Q: What does r²SCAN give for a Zn atom (bonded to 4 O; 3.61 Å from the defect) at an O vacancy holding one H (charge -1; as H on metal; the missing O was bonded to 1 In, 1 Ga and 2 Zn; nearest metals Zn at 1.7 Å, Zn at 1.8 Å, Ga at 1.8 Å, In at 2.6 Å and Zn at 3.3 Å) in amorphous InGaZnO4 (cooled at 270 K/ps) (remark: not checked against measurements; a learned potential made the glass; it may ionize in a larger cell; metals trap two of the electrons, and in HSE06 such forms are almost never as stable as charge +1; without the cell's charged background, about 0.2 eV higher per unit of positive charge; with the core hole its sign may differ)?
A: The initial-state Zn 1s binding-energy shift (relative to its element's mean in the defect-free film) is -0.12 eV and the initial-state Zn 1s binding-energy shift (relative to the same atom without the defect) is 0.10 eV.

Task: estimate the harmonic transition-state theory on rev-vdW-DF2 result for dissociation of adsorbed cyclo[C(C(CH2)(CH3))CHCHC(CH3)(O)CHCH] into cyclo[C(C(CH)(CH3))CHCHC(CH3)(O)CHCH]* and H* on Ru(10-11) (remark: this method missed its lab check on barriers).
Answer: log10 of the forward rate constant in s⁻¹ (200 °C) 7.5, log10 of the forward rate constant in s⁻¹ (300 °C) 8.5, log10 of the forward rate constant in s⁻¹ (400 °C) 9.1 and log10 of the backward rate constant in s⁻¹ (300 °C, per site at unit coverages) 6.0

Task: estimate the r2SCAN+rVV10 result for a vacuum-separated ZrO2 (110) slab containing 12 cation planes and constructed from the cubic structure (space group Fm-3m) (bare, held to its symmetry) (remark: not checked against measurements).
Answer: energy of the crystal that it was cut from relative to the bulk monoclinic (P21/c) phase 138.1 meV per cation

Task: estimate the r2SCAN+rVV10//rev-vdW-DF2 result for the Al–CH3 scission step Al[MeC(NMe)2](CH3)* → Al[MeC(NMe)2]* + CH3* on NiAl(110) (Al/Ni-terminated) (Me-amd: N,N'-dimethylacetamidinate) (remark: this method puts whole depositions too far uphill).
Answer: reaction energy (each species adsorbed separately) 0.40 eV

Task: estimate the ωB97M-V/SMD//B3LYP-D4 result for Si-Si bond cleavage in Si(OH)3-SiH3 (a cluster model of silicon) by OH⁻ in aqueous solution (3 further explicit waters, etchant at 1 mol/L, associative path) (remark: this method missed its lab check).
Answer: Gibbs energy of the product complex relative to the separated reactants (25 °C) -123.1 kJ/mol

Q: What does ωB97M-V//ωB97X-D3(BJ) give for gaseous CoF2(NH2)⁺ (cation of: amidodifluorocobalt) (remark: a ground state's spin is unsure)?
A: The ground-state spin multiplicity is 6.

Task: estimate the PBE0-D3(BJ)//ωB97X-D3(BJ) result for the gas-phase conversion of Al(CH3)3 to Al(SiHCl2)(CH3)2 via silylation by SiH2Cl2 with release of CH4 (remark: not checked against measurements).
Answer: activation enthalpy at 298 K (from separated reactants, singlet path) 96.3 kJ/mol

Task: estimate the BEEF-vdW on rescaled rev-vdW-DF2 geometries result for a single I dopant replacing a host atom 2.3 Å under the Pt(111) surface (remark: the same calculation in rev-vdW-DF2 missed its lab check on pure metals).
Answer: substitution energy (I taken from gaseous HI minus ½ H2, Pt returned to solid Pt) 1.58 eV and segregation energy (from the like site 4.6 Å deep, negative if this site is favored) -0.46 eV

Q: What does CCSD(T)//ωB97X-D3(BJ) give for the reaction YHCl2(g) + e⁻ → YHCl⁺(g) + Cl(g) + 2e⁻ (remark: not checked against measurements)?
A: The thermochemical threshold energy at 0 K is 11.80 eV.

Q: What does RPBE give for O_i in cobalt metal (P63/mmc, no. 194) (ferromagnetic, most stable site, O next to 6 Co, O taken from O2 gas) (remark: this method missed its lab check on heats of solution)?
A: The solution energy (without zero-point energy) is 0.27 eV and the solution energy (with zero-point energy) is 0.30 eV.

Q: What does r2SCAN+rVV10//rev-vdW-DF2 give for the NH3* + Cl* → NH2* + HCl* step on the (110) surface of CoAl with mixed Al/Co termination (remark: the same calculation in rev-vdW-DF2 missed its lab check; the slab's lower magnetic state isn't used; the top lies below the separated reactants or products)?
A: The activation barrier from the separately adsorbed reactants is 1.84 eV.

Task: estimate the LAK on r2SCAN geometries result for a Ga atom (bonded to 4 O at 1.79 to 1.91 Å) in amorphous In-Ga-Zn oxide (In:Ga:Zn = 1:1:4) (defect-free, quenched sample 2) (remark: such values missed their lab check; a learned potential made the glass).
Answer: quadrupole coupling C_Q of ⁷¹Ga -18.0 MHz

Task: estimate the r2SCAN on r2SCAN+rVV10 geometries result for a C atom (bonded to 3 H and Si; one of 3 alike) of gaseous fluorotrimethylsilane (SiMe3F) (isolated molecule).
Answer: Bader charge of C (ground state) -0.69 e and Bader charge of C (with the core hole, counting its charge) -1.38 e

Task: estimate the r2SCAN+rVV10 result for t-phase HfO2 (space group P42/nmc) with 6.25 cation% Y and 6.25 cation% Nb (clamped to the polar phase's (001) plane at 0% biaxial strain, in its own lowest orientation, one quasi-random Hf28Y2Nb2O64 cell) (remark: the tetragonal cell is distorted, and is tetragonal only on average).
Answer: volume per cation site 33.39 Å³ and mean in-plane stress (positive if tensile) -0.9 GPa

Task: estimate the r2SCAN with HSE06 band edges result for Nb on Ga's site in zinc-blende GaAs (F-43m) (remark: such peaks were too low in GaN).
Answer: emission peak if radiative (electron capture at charge +1) 0.93 eV

Task: estimate the CCSD(T)//PBE0-D3(BJ) result for the gas-phase reaction ZnMe2 + HF → ZnMeF + CH4 (remark: not checked against measurements).
Answer: reaction enthalpy at 298 K -95.7 kJ/mol